Computed values

r²SCAN shifted to the HSE06 gap run on Li2BaGeSe2S2 [No. 5] finished: index of refraction at 8° to the a-axis for a wavelength of 589 nm = 2.29, refractive index n along [010] at λ = 589 nm = 2.33, principal refractive index at 589 nm (axis nearly normal to the ab plane) = 2.33
r²SCAN+rVV10 run on LiBa2GaS4 [No. 11] finished: density-of-states mass of conduction electrons = 0.51 m₀, effective density of states at the conduction band edge at room temperature = 9e+18 per cm³, splitting between the lowest and second-lowest conduction bands = 0.60 eV, effective hole mass = 0.82 m₀, valence-band density-of-states effective mass = 1.5 m₀, valence band effective density of states N_v at room temperature = 4.8e+19 per cm³
hybrid DFT (HSE06) run on C28H40O2 [P-1] finished: computed minimum direct energy gap = 2.04 eV, computed E_gap with SO coupling = 1.98 eV
r²SCAN+rVV10 shifted to the HSE06 gap run on K2PbBeBr6 [No. 146] finished: n_∞ = 1.78, clamped-ion dielectric permittivity ε(∞) = 3.16, RI at 589 nm = 1.83, long-wavelength birefringence = 0.062, 589 nm birefringence = 0.068, Abbe number (ν_d) = 23
DFT (r2SCAN) run on Ca2Au2Sn [No. 127] finished: unscreened Drude ħω_p = 4.83 eV, lowest unscreened intraband plasma energy over electric-field directions = 4.22 eV, lowest plasmon frequency = 10.90 eV, LSPR quality factor −ε′/ε″ (λ = 633 nm) = 0.39, solar absorptance at zero transmittance = 34 %, visible transmittance T_vis at a film thickness of 10 nm = 30 %
DFT (r2SCAN) run on Hf2TiInN [No. 123] finished: plasma frequency = 1.83 eV, v_F,rms = 2.65 ×10⁵ m/s, product of resistivity and mean free path = 40.8 ×10⁻¹⁶ Ω m²
DFT (r2SCAN) run on Sm3OsO7 [No. 63] finished: average on-site plus induced spin moment μ_s per Os = 2.78 μB
DFT (r2SCAN) run on HfZr2Bi [No. 82] finished: computed band gap = 0.00 eV
r²SCAN+rVV10 run on RbLiCrTe3 [P21/m] finished: magnitude of the Cr spin magnetic moment with spin-orbit coupling = 3.07 μB, magnitude of the Te spin magnetic moment with spin-orbit coupling = 0.14 μB, total spin magnetization with SOC = 2.59 μB per formula unit
DFT (r2SCAN) run on LaZn2Ge2 [No. 139] finished: ⟨V_Bader⟩(La) = 23.0 Å³, ⟨V_Bader⟩(Zn) = 15.6 Å³, ⟨V_Bader⟩(Ge) = 22.6 Å³
DFT (r2SCAN) run on Y2NiAs2 [No. 194] finished: C11 = 180 GPa, C12 = 77.2 GPa, C13 = 67.1 GPa, C33 = 140 GPa, C44 = 64.0 GPa
DFT (r2SCAN) run on Ca2Ag3AsO6 [No. 12] finished: occupation n_2p per O atom = 5.1, mean energy of the filled oxygen 2p states measured from the valence band edge = -3.09 eV